Simulation summary

crystal & space group & system & theory & result \\
\hline
GaO & Imm2, no. 44 & -1% uniaxial strain along [010] & GGA-PBEsol & atomic volume 15.2 A^3/atom \\
SnCd₄Te₅ & Immm, no. 71 & - & HSE & heat of formation -0.38 eV/atom \\
GaInSeTe & P3m1, no. 156 & -1% biaxial strain in the (0001) plane & MACE-MPA-0+D3(BJ) (machine-learned potential) & total energy per atom referenced to zero strain 1.416 meV atom⁻¹; mean in-plane normal stress in the tension-positive convention -0.774 GPa \\
LiICl₂ & P6₃/mmc, no. 194 & - & rMS-RPBEl & atomic volume 30.8 A^3/atom \\